Q: What does RPBE//r2SCAN+rVV10 give for the reaction N-H* + N-Ta(NH2)4* → (N)2Ta(NH2)3* + NH3 (condensation; following N-H* + TaCl5 → N-TaCl4* + HCl and then N-TaCl4* + NH3 → N-TaCl3(NH2)* + HCl and then N-TaCl3(NH2)* + NH3 → N-TaCl2(NH2)2* + HCl and then N-TaCl2(NH2)2* + NH3 → N-TaCl(NH2)3* + HCl and then N-TaCl(NH2)3* + NH3 → N-Ta(NH2)4* + HCl; the grafted Ta is bonded to one N of the surface) on AlN(10-10) with adsorbed NH2 (one per top Al) and H (one per top N) (0.93 nm² slab cell) (remark: not checked against measurements; a surface group had already gained or lost an atom, unlike in the equation; the starting fragment isn't quite the equation's)?
A: The desorption energy of the gaseous product is 0.29 eV.

Q: What does HSE06-D3(BJ)//r2SCAN+rVV10 with a ωB97M-V cluster correction give for the etch step (*Ge)3GeH + Br(g) → (*Ge)3Ge• + HBr(g) (Br• taking H) on Ge(111), with one H on each top Ge atom (1.25 nm² cell) (remark: not checked against measurements)?
A: The desorption energy of the gas-phase product is 0.15 eV.

Q: What does r2SCAN+rVV10 give for the etch step *AlF2 + *O + HF(g) + H2O(g) → *AlF2-F + *O-H + H2O(g), where F is shared with Al (HF splitting its H-F bond over AlF2 and O, with H2O as the proton's relay) on amorphous Al2O3 with 7.2 F per nm² (at a site with one Al that starts bonded to F at 1.65, F at 1.72, O at 1.79 and O at 1.82 Å, 1.11 nm² cell) (remark: not checked against measurements; a better way to the gas may need less; one patch of a glass that a learned potential made; one site of one small amorphous model; other bonds change too; the surface is metastable, as it has a lower form)?
A: The desorption energy of the gas-phase product is 1.16 eV.

Task: estimate the ωB97M-V//r2SCAN+rVV10 result for the reaction O-Sb(OEt)2* + Sb(SiMe3)3 → O-Sb(OEt)(Sb(SiMe3)2)* + SiMe3(OEt) (ligand swap with a co-reactant; following O-H* + Sb(OEt)3 → O-Sb(OEt)2* + EtOH; the grafted Sb is bonded to one O of the surface) on low-cristobalite SiO2(101) with 4.9 single silanol groups per square nanometre (1.63 nm² slab cell) (remark: not checked against measurements; includes a rearrangement after desorption).
Answer: desorption energy of the gaseous product -0.26 eV

Q: What does HSE06-D3(BJ)//r2SCAN+rVV10 give for the ligand transfer F* + Htfac → tfac* + HF (tfac = trifluoroacetylacetonate), which hands tfac to a top Hf atom (originally bonded to 5 F and 3 O) on HfO2(-111) (monoclinic, fluorinated surface, 18.3 F/nm²) (lateral cell area of 1.31 nm²) (remark: not checked against measurements; includes a rearrangement after desorption; the starting site has a lower form; the surface is metastable, as it has a lower form)?
A: The product desorption energy is -0.94 eV.

Q: What does rev-vdW-DF2//r2SCAN+rVV10 give for the ligand transfer Cl* + BBr3 → Br* + BClBr2, which hands Br to a top Cu atom (originally bonded to 3 Cl) on (110)-oriented CuCl surface (lateral cell area of 1.60 nm²) (remark: not checked against measurements; includes a rearrangement after desorption; the ligand ends on another atom; the whole slab distorted, so it may not be the real surface)?
A: The product desorption energy is -0.08 eV.